thenardite (Na2SO4) in Fddd, (001) surface, 9.3 Å thick film by PBEsol -> specific surface energy 0.32 J m-2
CoNiGeSi in P2_1, (100) surface, 13.7 Å thick film by PBEsol (remark: doubtful: it includes the strain energy of another functional's geometry) -> specific surface energy 1.47 J m-2
In2NSb in R3m, (11-20) surface, 3.9 Å thick film by PBE (remark: doubtful: it includes the strain energy of another functional's geometry) -> specific surface energy 0.12 J m-2
LaBa2TaO6 in C2/m, (010) surface, 9.1 Å thick film by MACE-MPA-0 (machine-learned potential) -> specific surface energy 1.14 J m-2
PdAu in R-3m, (11-20) surface, 5.6 Å film by r²SCAN (remark: doubtful: it includes the strain energy of another functional's geometry) -> specific surface energy 1.47 J m-2
IrCuAl4 in I422, (100) surface, 12.1 Å film by PBE (remark: doubtful: it includes the strain energy of another functional's geometry) -> specific surface energy 1.53 J m-2
Sn2AsI in R-3m, (11-20) surface, 6.4 Å thick film by PBE (remark: doubtful: it includes the strain energy of another functional's geometry) -> specific surface energy 0.31 J m-2
NiCu2 in Fm-3m, (111) surface, 9.3 Å thick film by r²SCAN (remark: doubtful: it includes the strain energy of another functional's geometry) -> specific surface energy 1.26 J m-2
Si2CGe in R3m, (11-20) surface, 5.0 Å thick film by CHGNet 0.3.0 (machine-learned potential) -> specific surface energy 0.78 J m-2
W3Mo4 in C2/m, (001) surface, 10.5 Å thick film by PET-MAD-S 1.6 (machine-learned potential) -> specific surface energy 3.36 J m-2
WGeSi in I4mm, (100) surface, 9.8 Å thick film by SevenNet-l3i5 (machine-learned potential) -> specific surface energy 2.18 J m-2
WZrSi2 in Pmc21, (010) surface, 5.0 Å film by r²SCAN -> specific surface energy 1.82 J m-2
HfPtSi in F-43m, (110) surface, 6.5 Å film by PET-OMAD-S (machine-learned potential) -> specific surface energy 2.14 J m-2
eta2-AlCu, (100) surface, 6.0 Å thick film by WC (remark: doubtful: it includes the strain energy of another functional's geometry) -> specific surface energy 1.76 J m-2
ScInN2 in P4/mmm, (110) surface, 4.6 Å thick film by PBEsol -> specific surface energy 1.04 J m-2
Mn2AlB2 MAB phase in Cmmm, (100) surface, 8.7 Å film by SevenNet-l3i5 (machine-learned potential) -> specific surface energy 2.68 J m-2